Simulation summary

Compound; Case; Method; Remark; ¹⁷O a_iso [MHz]; Oxygen-17 principal hyperfine parameter A of smallest magnitude [MHz]; Oxygen-17 principal hyperfine parameter A of intermediate magnitude [MHz]; ¹⁷O hyperfine coupling Azz (largest-magnitude principal value) [MHz]
amorphous ternary oxide containing indium and gallium in a mole ratio of 1 to 5; "O atom (neighbours Ga at 1.85 Å (which has 4 O), Ga at 1.95 Å (5 O), In at 2.13 Å (3 O); 2.87 Å from the defect) at an O vacancy (charge +1; the missing O was bonded to 1 In and 2 Ga; nearest metals In at 2.1 Å, Ga at 2.2 Å, Ga at 2.4 Å, Ga at 2.8 Å and Ga at 2.8 Å)"; LAK on r2SCAN geometries; "not checked against measurements; a learned potential made the glass; this form is never the stable one in HSE06"; -115; -102; -103; -141
non-crystalline Ga2O3; "O atom (neighbours Ga at 1.88 Å (which has 4 O), Ga at 1.91 Å (3 O), Ga at 1.95 Å (4 O); 2.7 Å from the defect) at an O vacancy holding one H (charge 0; as H on metal; the missing O was bonded to 3 Ga; nearest metals Ga at 1.9 Å, Ga at 2.1 Å, Ga at 2.1 Å, Ga at 3.1 Å and Ga at 3.6 Å)"; DFT-r2SCAN; "not checked against measurements; a learned potential made the glass; this form is never the stable one in HSE06"; -128; -120; -121; -144
amorphous InGaZnO4 of low density (4.75 g/cm³); "O atom (neighbours Zn at 2.01 Å (which has 4 O), In at 2.07 Å (6 O), In at 2.16 Å (4 O); 3.63 Å from the defect) at an O vacancy holding one H (charge 0; as H on metal; the missing O was bonded to 3 In; nearest metals In at 2.3 Å, In at 2.3 Å, In at 3.0 Å, Zn at 3.2 Å and Ga at 3.2 Å)"; LAK on r2SCAN geometries; "not checked against measurements; a learned potential made the glass; this form is never the stable one in HSE06"; -72.0; -56.0; -57.0; -103
amorphous mixed oxide of indium, gallium and zinc in the atomic proportions 1:2:1; "O atom (neighbours Ga at 1.86 Å (which has 4 O), Ga at 1.92 Å (3 O), Ga at 1.93 Å (4 O); 2.87 Å from the defect) at an O vacancy holding one H (charge 0; as H on metal; the missing O was bonded to 1 In and 2 Ga; nearest metals Ga at 1.8 Å, Ga at 2.3 Å, Ga at 3.1 Å, In at 3.4 Å and Ga at 3.5 Å)"; LAK on r2SCAN geometries; "not checked against measurements; a learned potential made the glass; this form is never the stable one in HSE06"; -70.6; -60.7; -60.9; -90.1